Computed values

| Formula | Symmetry | Functional | Remark | Energy of mixing ΔE_mix (reference states: Mn2Pd3Cu and Mn2Ni3Cu, both in space group P4/mmm) [meV atom⁻¹] |
|---|---|---|---|---|
| Cu2 Mn4 Ni1 Pd5 | I4/mmm, #139 | N12 | doubtful: it includes the strain energy of another functional's geometry | 16.04 |